{"formula": "amorphous GaZnO_x (Ga/Zn = 5/1)", "case": "Ga atom (bonded to 4 O; 3.94 Å from the defect) at an O vacancy (charge +2; the missing O was bonded to 3 Ga; nearest metals Ga at 1.9 Å, Ga at 2.2 Å, Ga at 2.3 Å, Ga at 3.0 Å and Ga at 3.5 Å)", "xc": "HSE06 on r2SCAN geometries", "remark": "such values missed their lab check; a learned potential made the glass; the sign means little, as η is near 1", "quadrupole coupling C_Q of ⁷¹Ga [MHz]": -17.2}
{"formula": "one nitrogen atom on free-standing monolayer hexagonal BN with a six-atom pore (one missing hexagon)", "case": "where it lands", "xc": "r2SCAN+rVV10", "net spin moment [μB]": 1}
{"formula": "gaseous HfMe(OMe)", "case": "name: methoxo(methyl)hafnium", "xc": "binary-encounter-Bethe (BEB) theory on G0W0 levels//ωB97X-D3(BJ)", "remark": "not checked against measurements", "electron-impact ionization rate coefficient (Maxwellian electrons, kT = 2 eV) [m³/s]": 2.1e-15, "electron-impact ionization rate coefficient (Maxwellian electrons, kT = 3 eV) [m³/s]": 9e-15, "electron-impact ionization rate coefficient (Maxwellian electrons, kT = 5 eV) [m³/s]": 3.6e-14, "electron-impact ionization rate coefficient (Maxwellian electrons, kT = 10 eV) [m³/s]": 1.3e-13}
{"formula": "ligand-exchange pathway from SiHBr₃ + AlH₃ to SiH₂Br₂ + AlH₂Br in the gas phase", "xc": "PW6B95-D3(BJ)//ωB97X-D3(BJ)", "remark": "not checked against measurements", "reaction enthalpy at 298 K [kJ/mol]": -75.9}
{"formula": "beta-silicon nitride", "case": "complex formed by a N vacancy and substitutional Hf on the Si site (V_N–Hf_Si), charge -3, on the N site with 3 Si at 1.73 to 1.74 Å, atom: Hf with 3 N at 2.05 to 2.09 Å and 2 Si at 2.57 Å, part of the defect", "xc": "PBEsol ΔSCF on r2SCAN geometries", "remark": "such values missed their lab check, which had only other elements; the frozen core may make Hf's shifts 10 to 20% too large", "core-level Hf 4f binding-energy shift (relative to Hf on Si's site at charge 0) [eV]": -3.38}
{"formula": "the gas-phase abstraction B(CH3)3 + NH2 → B(CH2)(CH3)2 + NH3", "xc": "transition-state theory with Eckart tunneling on CCSD(T)//ωB97X-D3(BJ)", "remark": "this method's rates of abstraction were about tenfold off measurements", "log10 of the rate constant in cm³ molecule⁻¹ s⁻¹ (100 °C, high-pressure limit)": -16.2, "log10 of the rate constant in cm³ molecule⁻¹ s⁻¹ (200 °C, high-pressure limit)": -15.5, "log10 of the rate constant in cm³ molecule⁻¹ s⁻¹ (300 °C, high-pressure limit)": -15.0, "log10 of the rate constant in cm³ molecule⁻¹ s⁻¹ (400 °C, high-pressure limit)": -14.6}
{"formula": "luzonite Ga3AlAs4", "sg": "P-43m", "case": "Ru on Al's site, an ordered alloy", "xc": "DD-RSH-CAM", "emission width at 300 K (hole capture at charge -1) [eV]": 0.26}
{"formula": "polar orthorhombic (Pca21) Hf₀.₂₅Zr₀.₇₅O₂ with Ti on 3.12% of the cation sites", "case": "stress-free, one quasi-random Zr24Hf7TiO64 cell", "xc": "LDA", "remark": "not checked against measurements", "computed band gap (counting any defect levels) [eV]": 3.06}